Calculated properties

## Al$_3$CuCo$_2$W$_2$ (Pmmm), (100) in-plane biaxial strain of -1.5%
r²SCAN+rVV10 results
DOS within ~0.2 eV of E$_F$: 0.720 states/eV per atom

## ReMoSe$_4$ (P$\bar{6}$m2)
rev-vdW-DF2 results
DOS within ~0.2 eV of E$_F$: 0.589 states/eV per atom
spin polarisation of the electronic states near the Fermi level: 10.12 %
largest atomic spin magnetic moment: 0.304 Bohr magnetons

## GeSi2C3 (P3m1)
rVV10 results
DOS within ~0.2 eV of E$_F$: 0.157 states/eV per atom

## V$_2$GaAgO$_6$ (P4/mmm)
DFT-PBEsol results
DOS within ~0.2 eV of E$_F$: 0.305 states/eV per atom

## NiRu$_2$Si$_6$ (I4/mmm)
DFT-PBEsol results
DOS within ~0.2 eV of E$_F$: 0.445 states/eV per atom
modulus of rigidity (Hill average): 38.46 GPa
polycrystalline Young's modulus (Hill): 107.6 GPa
elastic constant C$_{11}$: 197.8 GPa
elastic constant C$_{12}$: 152.9 GPa
elastic constant C$_{13}$: 170.0 GPa

## NiTiSi$_2$ (Pmn2$_1$)
DFT-PBEsol results
DOS within ~0.2 eV of E$_F$: 0.369 states/eV per atom

## Mo$_2$WNbS$_5$Se$_3$, 2D sheet
DFT-PBE results
DOS within ~0.2 eV of E$_F$: 0.348 states/eV per atom

## TiHfSi$_2$ (Cmmm)
vdW-DF-cx results
DOS within ~0.2 eV of E$_F$: 0.498 states/eV per atom

## NiPtCo$_2$ (Pmmm)
DFT-PBEsol results
DOS within ~0.2 eV of E$_F$: 1.117 states/eV per atom
mean magnitude of the group velocity on the Fermi surface: 2.910 10⁵ m/s
spin polarisation of the electronic states near the Fermi level: -69.99 %
largest atomic spin magnetic moment: 1.722 Bohr magnetons

## SbBN$_2$ (Pmmn), P = 1.5 GPa
DFT (LDA) results
DOS within ~0.2 eV of E$_F$: 0.281 states/eV per atom

## rutile NbO$_2$
DFT (LDA) results
DOS within ~0.2 eV of E$_F$: 0.516 states/eV per atom

## InBi (P4/nmm), +2.4% uniaxial strain along [001]
DFT-PBE results
DOS within ~0.2 eV of E$_F$: 0.273 states/eV per atom
mean magnitude of the group velocity on the Fermi surface: 6.527 10⁵ m/s
E$_{strained}$ − E$_{unstrained}$: 1.002 meV atom⁻¹
uniaxial normal stress (compression negative): 0.455 GPa

## BiSnMn (Fmmm)
WC results
DOS within ~0.2 eV of E$_F$: 0.624 states/eV per atom
spin polarisation of the electronic states near the Fermi level: -19.86 %
largest atomic spin magnetic moment: 3.220 Bohr magnetons

## Cr2Au (I4/mmm)
DFT (r2SCAN) results
remark: doubtful
DOS within ~0.2 eV of E$_F$: 1.075 states/eV per atom
mean magnitude of the group velocity on the Fermi surface: 2.900 10⁵ m/s

## VAlC$_2$ (P3m1), +2% biaxial strain in (0001), no Poisson relaxation
TPSS results
DOS within ~0.2 eV of E$_F$: 0.230 states/eV per atom

## Mo$_2$NbTaP$_4$ (Imm2), (100) in-plane biaxial strain of +0.8%
DFT-PBE results
DOS within ~0.2 eV of E$_F$: 0.498 states/eV per atom
E$_{strained}$ − E$_{unstrained}$: 2.283 meV atom⁻¹
direction-averaged in-plane stress σ$_{ip}$ (positive for tension): 3.167 GPa

## Ag5NiSn2 (Pm)
DFT-PBEsol results
DOS within ~0.2 eV of E$_F$: 0.377 states/eV per atom

## MoHfN$_2$ (P$\bar{3}$m1), +2% biaxial strain in (0001), no Poisson relaxation
DFT-PBEsol results
DOS within ~0.2 eV of E$_F$: 0.297 states/eV per atom
mean magnitude of the group velocity on the Fermi surface: 3.780 10⁵ m/s

## GaIn$_2$YSb$_4$ (Pmm2)
DFT (r2SCAN) results
DOS within ~0.2 eV of E$_F$: 0.442 states/eV per atom

## NiRuSi$_4$ (R$\bar{3}$m)
PW91 results
DOS within ~0.2 eV of E$_F$: 0.348 states/eV per atom

## CoPt3GeSi3 (Pm), +1.5% uniaxial strain along [100]
DFT (r2SCAN) results
DOS within ~0.2 eV of E$_F$: 0.279 states/eV per atom

## MoTiN (Imma), ε_[010] = -0.5%, uniaxial
DFT-PBEsol results
DOS within ~0.2 eV of E$_F$: 0.609 states/eV per atom
E$_{strained}$ − E$_{unstrained}$: 0.428 meV atom⁻¹
uniaxial normal stress (compression negative): -2.124 GPa

## Mo$_2$W$_2$TaC$_5$ (P3m1), +3% [1$\bar{1}$00]/[0001] shear strain
DFT (r2SCAN) results
DOS within ~0.2 eV of E$_F$: 0.267 states/eV per atom

## Al$_4$CuRh (I422), ε_[110] = -1%, uniaxial
DFT-PBE results
DOS within ~0.2 eV of E$_F$: 0.399 states/eV per atom
E$_{strained}$ − E$_{unstrained}$: 0.572 meV atom⁻¹
uniaxial normal stress (compression negative): -1.288 GPa

## Bi2TeI2, sheet
PBE+D3 results
DOS within ~0.2 eV of E$_F$: 0.553 states/eV per atom

## GeC (Imm2)
r²SCAN+D3(BJ) results
DOS within ~0.2 eV of E$_F$: 0.051 states/eV per atom

## MoPt2-type Ni$_2$V, ε_[100] = -1%, uniaxial
rev-vdW-DF2 results
DOS within ~0.2 eV of E$_F$: 0.849 states/eV per atom
mean magnitude of the group velocity on the Fermi surface: 3.588 10⁵ m/s

## RuCoSi4 (R-3m)
WC results
DOS within ~0.2 eV of E$_F$: 0.343 states/eV per atom

## Ga$_2$S$_2$Se (P$\bar{3}$m1)
DFT (LDA) results
DOS within ~0.2 eV of E$_F$: 0.439 states/eV per atom

## AlAuTe$_2$ (P3m1), (0001) in-plane biaxial strain of -1.2%
DFT-PBEsol results
DOS within ~0.2 eV of E$_F$: 0.290 states/eV per atom
mean magnitude of the group velocity on the Fermi surface: 3.270 10⁵ m/s
E$_{strained}$ − E$_{unstrained}$: 2.159 meV atom⁻¹
direction-averaged in-plane stress σ$_{ip}$ (positive for tension): -0.941 GPa

## ReMoS$_3$Se, 2D sheet
DFT-PBEsol results
DOS within ~0.2 eV of E$_F$: 0.470 states/eV per atom

## CuAl (Cmmm)
vdW-DF-C09 results
DOS within ~0.2 eV of E$_F$: 0.272 states/eV per atom
mean magnitude of the group velocity on the Fermi surface: 8.401 10⁵ m/s